Simulation summary

Task: estimate the DFT (LDA) result for tetragonal Rb2CaCl2I2 (space group I4/mmm, No. 139) (+2% biaxial strain parallel to (001)).
Answer: frequency of the lowest Γ-point optical mode (negative values denote imaginary frequencies) 31.77 cm-1, mean high-frequency relative permittivity 3.162, polarization-averaged long-wavelength refractive index 1.778 and double refraction (n_e − n_o) 0.052